crystal & symmetry & case & method & computed band gap [eV] \\
\hline
Al2BAs3 & Imm2, #44 & +0.5% equibiaxial strain in (100) & hybrid DFT (HSE06) & 1.43 \\
Sn7Si & P-43m & - & DFT-PBEsol & 0.00 \\
SrAl2S4 & I422, #97 & - & r²SCANh & 4.98 \\
W2AgCuAl8 & P312 & - & DFT (LDA) & 0.00 \\